First-principles data

| Compound | Space group | System | Theory | Volume [Å³ per atom] |
|---|---|---|---|---|
| Ag2CdVTe4 | I-42m | -0.5% uniaxial strain along [001] | DFT (PBEsol) | 30.5 |
| InAl3PAs3 | Pmm2 | - | r2SCAN meta-GGA | 23.5 |